## AuMo (Pmmn, no. 59), with the lattice vectors of TaAu
PBEsol+DMFT results
largest lasting moment of a d shell in the paramagnet: 0.183 μB
largest instantaneous moment of a d shell: 1.810 μB
mass enhancement of the quasiparticles: 1.158